Computed values

A H interstitial defect paired with Al substituting for Ti in antiferrodistortive SrTiO₃ (charge +1, spin 1/2, about C1 symmetry, nucleus: Ti with 6 O at 1.84 to 2.17 Å, 2.17 Å from the atom with the most spin) was studied in HSE (remark: some of the distortion may be the host's own), where its ⁴⁷Ti hyperfine matrix eigenvalue with the smallest absolute value equals 0.30 MHz, its intermediate-magnitude principal value of the ⁴⁷Ti hyperfine tensor equals 1.14 MHz, its ⁴⁷Ti hyperfine matrix eigenvalue with the largest absolute value equals 1.35 MHz and its core contribution to A_iso(⁴⁷Ti) equals -0.44 MHz.
Zn substituting for Ga paired with Ti substituting for Ga in β-Ga₂O₃ (charge +1, spin 1/2, on the Ga site with 4 O at a mean 1.84 Å and the Ga site with 6 O at a mean 2.00 Å, about C1 symmetry, nucleus: Ti with 6 O at 1.81 to 2.14 Å, part of the defect, 4.65 Å from the atom with the most spin) was studied in HSE (remark: transition-metal guests' couplings missed their lab check), where its ⁴⁷Ti hyperfine matrix eigenvalue with the smallest absolute value equals 0.00 MHz, its intermediate-magnitude principal value of the ⁴⁷Ti hyperfine tensor equals -0.03 MHz, its ⁴⁷Ti hyperfine matrix eigenvalue with the largest absolute value equals -0.14 MHz and its core contribution to A_iso(⁴⁷Ti) equals -0.03 MHz.
N substituting for O paired with Al substituting for Ti in anatase TiO₂ in I4₁/amd (charge +1, spin 1/2, about Cs symmetry, nucleus: Ti with 6 O at 1.91 to 1.97 Å, 4.3 Å from the atom with the most spin, mean of 2 alike) was studied in HSE, where its ⁴⁷Ti hyperfine matrix eigenvalue with the smallest absolute value equals -0.73 MHz, its intermediate-magnitude principal value of the ⁴⁷Ti hyperfine tensor equals -0.82 MHz, its ⁴⁷Ti hyperfine matrix eigenvalue with the largest absolute value equals -1.14 MHz and its core contribution to A_iso(⁴⁷Ti) equals 0.01 MHz.
Within HSE, Ti substituting for Hf paired with Lu substituting for Hf in monoclinic HfO₂ (charge 0, spin 1/2, about C1 symmetry, nucleus: Ti with 7 O at 1.82 to 2.24 Å, part of the defect, 2.08 Å from the atom with the most spin) (remark: transition-metal guests' couplings missed their lab check; much of the isotropic part may be the PAW potential's error; the orbital term is left out, and may be large) is found to have a ⁴⁷Ti hyperfine matrix eigenvalue with the smallest absolute value of 2.74 MHz, an intermediate-magnitude principal value of the ⁴⁷Ti hyperfine tensor of 3.41 MHz, a ⁴⁷Ti hyperfine matrix eigenvalue with the largest absolute value of 3.63 MHz and a core contribution to A_iso(⁴⁷Ti) of -1.79 MHz.
Within HSE, Ti substituting for Mg paired with N substituting for O in MgO in Fm3̄m (charge 0, spin 1/2, about C4v symmetry, nucleus: Ti with 1 N at 1.89 Å and 5 O at 2.13 to 2.20 Å, part of the defect and with the most spin) (remark: transition-metal guests' couplings missed their lab check; much of the isotropic part may be the PAW potential's error; the orbital term is left out, and may be large) is found to have a ⁴⁷Ti hyperfine matrix eigenvalue with the smallest absolute value of 32.6 MHz, an intermediate-magnitude principal value of the ⁴⁷Ti hyperfine tensor of 32.6 MHz, a ⁴⁷Ti hyperfine matrix eigenvalue with the largest absolute value of 83.0 MHz and a core contribution to A_iso(⁴⁷Ti) of 58.7 MHz.